Calculated properties

| Compound | Symmetry | Method | Volume [A^3/atom] |
|---|---|---|---|
| V₃As₂O₉ | P2₁ | r2SCAN+U | 12.7 |